Relaxed structures from a DFT study of interstitial C near the interface of SiO2 on the polar faces of 4H-SiC (model 3)

They can include metastable forms and reference structures, such as a clean host or a free molecule. Learned potentials proposed many of the starting structures, and made any amorphous part.

A periodic cell (C183H16O124Si238, charge -2), relaxed in HSE06:
561
Lattice="10.6704 11.089 0 -11.524 11.089 0 -0.2774 0.1456 26.3739" pbc="T T T"
C 4.143 4.517 0.598
C 3.299 7.508 0.61
C 3.673 15.55 0.622
C 2.863 18.544 0.587
C 1.966 2.177 0.732
C -0.986 2.975 0.712
C 1.158 5.206 0.744
C -5.577 9.619 0.678
C -11.485 11.128 0.703
C 7.489 11.791 0.72
C -3.492 11.865 0.683
C -6.489 12.611 0.696
C 6.692 14.818 0.66
C -4.375 14.853 0.686
C -1.8 5.944 0.783
C -4.789 6.684 0.781
C 6.323 6.716 0.804
C 0.347 8.157 0.811
C -2.567 8.941 0.805
C 8.53 8.951 0.847
C -8.68 10.399 0.817
C -0.394 11.133 0.765
C 4.565 12.594 0.758
C 1.517 13.263 0.787
C -1.397 14.093 0.753
C 0.723 16.296 0.766
C -2.226 17.054 0.814
C -0.076 19.244 0.811
C 5.49 9.616 0.877
C 2.403 10.408 0.869
Si 9.275 12.294 1.209
Si -7.806 13.85 1.215
Si 0.711 3.474 1.318
Si -2.264 4.206 1.302
Si 2.873 5.755 1.25
Si -6.08 7.917 1.309
Si -6.905 10.872 1.266
Si 4.187 10.863 1.35
Si -1.753 12.343 1.286
Si -4.784 13.114 1.309
Si 6.283 13.077 1.314
Si 3.274 13.816 1.276
Si -2.671 15.331 1.338
Si 5.413 16.035 1.3
Si -5.663 16.077 1.313
Si 2.438 16.807 1.274
Si -0.102 6.438 1.365
Si -3.069 7.175 1.353
Si 5.014 7.936 1.37
Si 2.042 8.653 1.393
Si -0.86 9.428 1.413
Si 7.175 10.139 1.432
Si -3.908 10.158 1.352
Si 0.294 14.577 1.363
Si -0.53 17.539 1.383
Si -3.489 18.292 1.385
Si 1.616 19.733 1.364
Si -1.289 20.525 1.399
Si -9.909 11.623 1.591
Si 1.192 11.621 1.646
C 0.739 3.482 3.217
C -2.25 4.218 3.206
C 2.882 5.721 3.176
C -3.081 7.196 3.237
C -6.087 7.928 3.205
C -3.924 10.143 3.231
C -6.926 10.877 3.188
C 9.281 12.34 3.175
C -1.797 12.354 3.211
C -4.796 13.101 3.2
C 6.283 13.1 3.224
C -7.801 13.846 3.152
C 3.282 13.84 3.2
C -2.669 15.317 3.232
C 5.425 16.048 3.198
C -5.663 16.058 3.208
C 2.456 16.808 3.188
C -0.101 6.444 3.252
C 5.005 7.911 3.263
C 2.039 8.656 3.283
C -0.92 9.412 3.292
C 7.176 10.121 3.312
C 4.154 10.88 3.258
C 0.314 14.58 3.253
C -0.524 17.54 3.268
C -3.506 18.289 3.268
C 1.622 19.746 3.258
C -1.336 20.509 3.292
C -9.914 11.622 3.391
C 1.18 11.622 3.437
Si 2.45 3.991 3.811
Si -0.541 4.718 3.846
Si -3.526 5.453 3.83
Si -4.372 8.416 3.844
Si -5.22 11.374 3.833
Si -3.086 13.589 3.84
Si 8 13.575 3.822
Si -6.09 14.336 3.815
Si 5.003 14.326 3.833
Si 2.027 15.082 3.843
Si 4.157 17.289 3.831
Si 0.291 1.775 3.878
Si 4.577 6.196 3.851
Si 1.609 6.931 3.87
Si -1.372 7.68 3.877
Si 6.72 8.41 3.889
Si -7.352 9.16 3.855
Si 3.743 9.154 3.89
Si -2.217 10.639 3.872
Si 8.879 10.636 3.881
Si 5.878 11.367 3.863
Si -8.184 12.131 3.863
Si 2.912 12.127 3.915
Si -0.12 12.873 3.918
Si -0.962 15.82 3.873
Si -3.949 16.554 3.852
Si 1.185 18.027 3.872
Si -1.796 18.783 3.887
Si 0.345 20.968 3.937
Si 0.767 9.873 3.955
C 2.456 3.989 5.723
C -0.53 4.728 5.746
C -3.523 5.463 5.731
C 4.58 6.197 5.747
C -4.376 8.418 5.739
C -5.223 11.372 5.732
C -3.09 13.592 5.74
C 8.008 13.589 5.732
C -6.085 14.334 5.718
C 5.009 14.338 5.734
C 2.03 15.085 5.746
C -3.949 16.552 5.749
C 4.158 17.297 5.73
C 0.315 1.776 5.77
C 1.608 6.939 5.766
C -1.379 7.684 5.769
C 6.718 8.409 5.778
C -7.356 9.166 5.754
C 3.735 9.161 5.782
C 0.757 9.891 5.829
C -2.23 10.638 5.766
C 8.874 10.639 5.778
C 5.872 11.372 5.761
C -8.197 12.127 5.757
C 2.895 12.128 5.797
C -0.111 12.871 5.797
C -0.955 15.824 5.766
C 1.185 18.036 5.767
C -1.804 18.779 5.781
C 0.339 20.984 5.816
Si -2.236 4.229 6.348
Si -4.803 13.101 6.343
Si 6.295 13.101 6.349
Si 5.436 16.063 6.348
Si 0.753 3.501 6.37
Si 2.881 5.706 6.374
Si -0.098 6.452 6.381
Si -3.091 7.188 6.36
Si -6.084 7.928 6.365
Si 5.01 7.92 6.383
Si 2.038 8.657 6.415
Si -0.956 9.404 6.41
Si -3.942 10.138 6.364
Si 7.158 10.137 6.376
Si -6.928 10.888 6.372
Si 4.17 10.885 6.392
Si -9.916 11.636 6.391
Si 1.179 11.634 6.411
Si -1.815 12.365 6.383
Si 9.285 12.365 6.379
Si -7.787 13.854 6.357
Si 3.311 13.857 6.377
Si 0.327 14.598 6.39
Si -2.662 15.324 6.361
Si -5.661 16.059 6.354
Si 2.459 16.805 6.376
Si -0.522 17.55 6.391
Si -3.515 18.278 6.378
Si 1.615 19.754 6.407
Si -1.377 20.499 6.414
C -2.227 4.242 8.233
C -3.085 7.196 8.246
C -4.806 13.1 8.229
C 6.294 13.103 8.234
C -7.794 13.855 8.244
C -2.652 15.33 8.243
C -5.662 16.065 8.24
C 5.435 16.07 8.235
C 0.759 3.506 8.266
C 2.878 5.715 8.266
C -0.093 6.467 8.274
C -6.089 7.929 8.256
C 5.007 7.923 8.27
C 2.031 8.666 8.302
C -0.956 9.412 8.302
C -3.943 10.134 8.253
C 7.159 10.133 8.265
C -6.937 10.888 8.257
C 4.161 10.885 8.272
C -9.92 11.64 8.292
C 1.174 11.637 8.303
C -1.811 12.362 8.259
C 9.29 12.365 8.258
C 3.304 13.858 8.256
C 0.333 14.597 8.278
C 2.455 16.81 8.267
C -0.516 17.56 8.283
C -3.507 18.283 8.261
C 1.608 19.761 8.299
C -1.376 20.504 8.307
Si -4.369 14.834 8.832
Si 6.729 14.837 8.829
Si 2.037 2.279 8.912
Si -0.952 2.998 8.869
Si 4.149 4.482 8.883
Si 1.177 5.232 8.907
Si -1.8 5.972 8.874
Si -4.79 6.708 8.861
Si 6.309 6.705 8.868
Si 3.303 7.43 8.922
Si 0.326 8.188 8.942
Si -2.657 8.908 8.914
Si 5.445 9.65 8.883
Si -5.656 9.654 8.877
Si -8.642 10.4 8.912
Si 2.455 10.395 8.914
Si -0.539 11.139 8.928
Si 10.562 11.143 8.928
Si -3.519 11.864 8.856
Si 7.582 11.865 8.859
Si -6.524 12.621 8.864
Si 4.576 12.621 8.868
Si 1.612 13.367 8.918
Si -1.379 14.085 8.873
Si 3.725 15.575 8.885
Si 0.753 16.324 8.912
Si -2.223 17.062 8.883
Si 2.878 18.524 8.919
Si -0.097 19.282 8.947
Si -3.079 19.998 8.922
C -0.951 2.992 10.749
C -3.935 3.755 10.692
C -4.782 6.716 10.737
C -3.525 11.855 10.728
C 7.576 11.856 10.729
C -6.534 12.623 10.749
C 4.565 12.624 10.748
C -4.363 14.839 10.694
C -5.206 17.8 10.743
C -0.116 0.065 10.84
C 4.141 4.486 10.776
C 1.172 5.241 10.807
C -1.781 5.982 10.759
C 3.295 7.43 10.828
C -2.646 8.902 10.827
C 5.441 9.647 10.764
C -5.659 9.65 10.762
C -8.645 10.408 10.81
C 2.45 10.404 10.803
C -0.547 11.151 10.835
C -9.483 13.379 10.824
C 1.616 13.377 10.822
C -1.378 14.077 10.751
C 3.715 15.58 10.775
C 0.747 16.331 10.809
C -2.205 17.07 10.767
C 2.868 18.523 10.829
C -3.068 19.99 10.834
C 0.332 8.207 10.86
C -0.092 19.3 10.868
Si -2.217 4.247 11.304
Si -5.225 4.986 11.293
Si -4.806 13.108 11.273
Si 6.293 13.11 11.269
Si -2.645 15.333 11.304
Si -5.652 16.072 11.295
Si 0.733 3.519 11.408
Si -3.077 7.156 11.427
Si -6.077 7.92 11.379
Si 5.021 7.917 11.381
Si -3.947 10.136 11.377
Si 7.153 10.137 11.379
Si -6.928 10.893 11.387
Si 4.167 10.89 11.376
Si 1.175 11.648 11.427
Si -9.922 11.652 11.438
Si -1.862 12.379 11.42
Si 9.237 12.383 11.423
Si 0.31 14.605 11.404
Si -3.502 18.245 11.433
Si 2.868 5.702 11.468
Si -0.09 6.477 11.459
Si -9.051 8.7 11.492
Si 2.046 8.697 11.482
Si -0.951 9.436 11.506
Si -7.767 13.868 11.463
Si 3.332 13.87 11.458
Si 2.441 16.792 11.469
Si -0.514 17.568 11.463
Si -1.378 20.529 11.517
C -2.189 4.263 13.127
C -5.245 4.994 13.105
C -4.812 13.089 13.082
C 6.286 13.091 13.075
C -2.617 15.348 13.124
C -5.67 16.081 13.107
C -6.073 7.889 13.249
C 5.027 7.886 13.25
C 7.136 10.114 13.248
C 0.702 3.534 13.288
C -3.072 7.11 13.35
C -3.959 10.113 13.25
C -6.907 10.892 13.274
C 4.182 10.889 13.251
C -9.923 11.692 13.323
C 1.174 11.687 13.304
C -1.919 12.395 13.345
C 9.179 12.4 13.347
C 0.279 14.615 13.281
C 2.862 5.686 13.423
C -0.063 6.498 13.38
C -9.019 8.734 13.429
C 2.08 8.733 13.41
C -7.732 13.879 13.442
C 3.366 13.881 13.429
C 2.432 16.773 13.424
C -0.489 17.586 13.382
C -3.499 18.199 13.357
C -0.943 9.467 13.463
C -1.376 20.561 13.481
Si 5.887 11.425 13.749
Si 0.23 1.814 13.84
Si -2.822 2.662 13.844
Si 4.631 6.147 13.847
Si -4.359 8.354 13.825
Si 6.737 8.359 13.831
Si -5.197 11.428 13.769
Si -0.192 12.893 13.827
Si -3.246 13.75 13.846
Si 4.201 17.236 13.842
Si -0.591 4.777 13.9
Si -3.567 5.269 13.866
Si 3.855 9.17 13.944
Si -8.167 12.123 13.916
Si 2.929 12.124 13.891
Si -5.878 14.397 13.873
Si 5.22 14.396 13.869
Si -1.012 15.857 13.881
Si -3.991 16.358 13.866
Si 2.385 3.928 14.028
Si 1.653 7.012 14.026
Si -1.386 7.693 14.002
Si -7.242 9.168 13.956
Si -2.32 10.663 13.983
Si 8.763 10.676 13.999
Si 1.96 15.009 14.026
Si 1.224 18.095 14.037
Si -1.814 18.78 14.01
Si -10.296 10.008 14.069
Si 0.809 10.004 14.052
C -3.941 3.735 15.082
C -4.366 14.824 15.087
O 0.069 1.917 15.449
O -6.256 5.959 15.448
O -4.39 8.249 15.448
O 5.98 11.637 15.356
O -5.048 11.653 15.383
O -0.341 12.969 15.437
O -0.905 4.876 15.533
O 4.858 5.943 15.453
H -1.409 7.671 15.483
O 6.705 8.263 15.452
O -8.106 11.942 15.539
O 2.984 11.964 15.509
O -1.313 15.929 15.51
H -1.833 18.746 15.491
O -6.864 9.146 15.584
O 4.232 9.154 15.568
O -2.631 10.66 15.616
O 8.425 10.714 15.623
O 2.047 3.661 15.656
O 1.792 7.237 15.654
O -10.092 10.273 15.713
O 1.02 10.261 15.691
O 1.619 14.731 15.655
O 1.355 18.295 15.674
H -3.939 3.716 16.165
H -4.364 14.82 16.172
Si -3.971 11.08 16.445
Si 7.072 11.148 16.445
Si 0.998 2.697 16.51
Si -5.544 8.733 16.474
Si 5.551 8.766 16.473
Si 0.586 13.743 16.503
Si -9.145 11.293 16.596
Si 1.981 11.275 16.57
Si 4.708 6.065 17.048
Si 4.301 17.125 17.049
Si -0.578 4.953 17.124
Si -0.999 15.98 17.095
Si 1.885 6.813 17.216
Si 1.453 17.852 17.232
O -4.796 9.935 17.258
O 6.292 9.968 17.257
O 1.271 12.542 17.313
O -9.836 12.582 17.315
O 7.385 12.377 17.394
O 0.022 3.501 17.511
O 0.6 5.947 17.476
O 3.175 5.892 17.457
O -5.876 7.524 17.485
O 5.21 7.546 17.471
O -3.573 12.22 17.492
O -0.421 14.524 17.494
O 0.183 16.959 17.486
O 2.769 16.971 17.483
O 5.135 15.936 17.707
O -8.415 10.592 17.838
O 2.77 10.563 17.756
O -6.027 15.964 17.77
O -2.183 16.588 18.016
O -1.717 5.578 18.094
O 1.884 7.901 18.401
O 1.405 18.945 18.423
Si 7.277 12.808 18.949
O -4.55 14.217 18.89
Si -3.94 12.732 18.958
O 6.767 14.364 18.973
Si 5.421 15.229 19.142
Si -5.828 15.163 19.154
O -0.502 7.781 19.425
Si 2.704 10.579 19.38
O 8.833 12.695 19.447
Si -1.891 17.354 19.446
O -1.006 18.729 19.424
Si -1.449 6.451 19.473
Si -8.575 10.599 19.453
O -7.116 14.275 19.571
O 4.151 14.337 19.581
Si 1.014 8.31 19.725
O -5.018 11.775 19.71
Si 0.484 19.313 19.723
O 3.911 9.595 19.798
O -9.973 9.839 19.832
O 1.261 9.916 19.808
O 6.264 11.883 19.755
O -2.57 12.746 19.815
O -2.916 6.951 19.903
O -7.312 9.712 19.954
O 2.787 12.074 19.991
O -3.341 17.739 20.002
O -8.559 12.096 20.098
O -5.036 5.353 20.19
O -5.496 16.207 20.323
O 5.841 7.735 20.439
O -1.098 16.259 20.351
O -0.758 5.462 20.543
O -5.234 7.997 20.472
Si -4.301 6.694 20.685
Si 3.58 13.304 20.711
Si -7.762 13.359 20.755
Si -4.75 17.569 20.771
Si 4.927 9 20.918
Si -6.352 9.009 21.048
Si -1.651 1.674 21.052
O 1.495 7.727 21.168
O 0.943 18.726 21.172
Si -5.307 11.761 21.317
O -0.822 2.994 21.435
O 5.893 10.146 21.395
Si -2.523 12.843 21.422
Si 6.129 11.808 21.5
O -6.565 12.718 21.648
O 4.752 12.723 21.606
O 7.521 12.818 21.608
O 9.842 11.496 21.672
O 2.575 14.157 21.675
O -8.663 14.311 21.709
Si -0.654 4.519 21.846
O -5.587 10.24 21.794
Si -1.151 15.609 21.828
O -2.143 14.335 21.856
O -7.284 8.139 22.025
O 3.941 8.362 22.039
O -1.45 11.813 22.035
O -3.985 12.407 21.997
O 3.019 5.882 22.107
O 2.375 16.783 22.069
O -3.961 6.469 22.248
Si 2.643 7.462 22.3
O -4.406 17.353 22.339
Si 2.059 18.354 22.29
O 0.296 15.196 22.38
Si 2.383 4.486 22.622
O 0.78 4.645 22.566
Si 1.904 15.312 22.567
O -1.819 16.709 22.788
O -1.808 4.975 22.877
Si 9.679 11.094 23.23
O 6.258 11.605 23.176
O -2.312 9.679 23.278
O -2.591 20.748 23.323
Si -2.957 5.959 23.395
Si -3.249 17.081 23.423
Si -1.593 11.111 23.473
O 2.21 7.796 23.861
O 1.646 18.645 23.865
O -2.246 7.261 24.048
O -11.086 11.099 24.008
O 8.831 12.205 24.001
O -0.121 11.092 24.13
O 2.813 4.328 24.188
O 2.258 15.24 24.165
Si 7.202 12.283 24.266
O -2.987 18.395 24.275
Si -2.915 8.675 24.391
O 7.125 13.907 24.403
Si 8.121 8.846 24.458
O 6.525 8.9 24.543
O -2.505 11.951 24.501
O -3.628 15.924 24.479
O -3.771 5.338 24.625
O -4.521 8.557 24.564
O -6.162 15.362 24.61
O -7.03 8.993 24.679
O -5.091 11.033 24.676
O -4.481 13.488 24.701
O 4.767 14.959 24.679
O 4.191 6.543 24.811
O 3.678 17.382 24.772
O 4.143 9.325 24.857
Si 3.999 4.958 25.113
Si -7.868 7.645 25.052
Si 3.345 7.93 25.078
Si 3.466 15.798 25.113
Si -5.631 9.593 25.203
Si -3.95 12.073 25.209
Si -4.718 14.985 25.2
Si 6.311 15.018 25.171
Si 5.609 9.98 25.431
Si -10.678 11.487 25.514
Si 0.405 11.493 25.593
O 1.396 1.965 25.706
C 6.707 11.426 25.715
O -2.431 9.29 25.801
O -9.334 10.546 25.782
O 1.741 10.557 25.83
O 0.935 13.062 25.758
O -2.765 20.352 25.878
H -1.242 3.154 25.987
H 0.828 5.356 26.02
H -6.751 12.743 25.972
H 4.32 12.701 26.037
H -1.634 14.27 26.03
H 0.386 16.431 26.042
H -2.05 6.119 26.066
H -5.034 6.818 26.062
H 6.059 6.913 26.084
H 0.084 8.322 26.089
H -2.488 17.238 26.098
H -0.368 19.398 26.089
